{"compound": "GdMgTl", "space_group": "P63mc", "method": "r²SCAN", "smallest unscreened plasma frequency for any polarisation direction [eV]": 1.92, "largest principal plasma frequency [eV]": 2.11, "r.m.s. velocity on the Fermi surface [10⁵ m/s]": 4.11, "ρλ product [10⁻¹⁶ Ω m²]": 53.7, "ρ × λ (best axis) [10⁻¹⁶ Ω m²]": 53.2, "ρ_0λ along the worst transport axis [10⁻¹⁶ Ω m²]": 54.8}
{"compound": "Re1 Ta1 Ti1", "space_group": "I4mm", "method": "r²SCAN", "smallest unscreened plasma frequency for any polarisation direction [eV]": 3.67, "largest principal plasma frequency [eV]": 5.68, "r.m.s. velocity on the Fermi surface [10⁵ m/s]": 4.44, "ρλ product [10⁻¹⁶ Ω m²]": 8.8, "ρ × λ (best axis) [10⁻¹⁶ Ω m²]": 7.2, "ρ_0λ along the worst transport axis [10⁻¹⁶ Ω m²]": 15.8}
{"compound": "N5 Sc4 Ta3", "space_group": "P-3m1", "method": "r²SCAN", "smallest unscreened plasma frequency for any polarisation direction [eV]": 1.76, "largest principal plasma frequency [eV]": 3.12, "r.m.s. velocity on the Fermi surface [10⁵ m/s]": 4.21, "ρλ product [10⁻¹⁶ Ω m²]": 29.5, "ρ × λ (best axis) [10⁻¹⁶ Ω m²]": 22.7, "ρ_0λ along the worst transport axis [10⁻¹⁶ Ω m²]": 73.2}
{"compound": "Ba2 Bi1 O8 Pb2", "space_group": "C2/m", "method": "r²SCAN", "smallest unscreened plasma frequency for any polarisation direction [eV]": 0.68, "largest principal plasma frequency [eV]": 1.92, "r.m.s. velocity on the Fermi surface [10⁵ m/s]": 2.11, "ρλ product [10⁻¹⁶ Ω m²]": 65.3, "ρ × λ (best axis) [10⁻¹⁶ Ω m²]": 32.9, "ρ_0λ along the worst transport axis [10⁻¹⁶ Ω m²]": 239.2}
{"compound": "Hg2AuGaO4", "space_group": "P2/m", "method": "r²SCAN", "smallest unscreened plasma frequency for any polarisation direction [eV]": 0.46, "largest principal plasma frequency [eV]": 1.22, "r.m.s. velocity on the Fermi surface [10⁵ m/s]": 2.76, "ρλ product [10⁻¹⁶ Ω m²]": 182.0, "ρ × λ (best axis) [10⁻¹⁶ Ω m²]": 101.4, "ρ_0λ along the worst transport axis [10⁻¹⁶ Ω m²]": 622.7}
{"compound": "Cs1 Ir2 P2", "space_group": "I4/mmm", "method": "r²SCAN", "smallest unscreened plasma frequency for any polarisation direction [eV]": 1.39, "largest principal plasma frequency [eV]": 4.07, "r.m.s. velocity on the Fermi surface [10⁵ m/s]": 6.80, "ρλ product [10⁻¹⁶ Ω m²]": 28.7, "ρ × λ (best axis) [10⁻¹⁶ Ω m²]": 20.3, "ρ_0λ along the worst transport axis [10⁻¹⁶ Ω m²]": 171.5}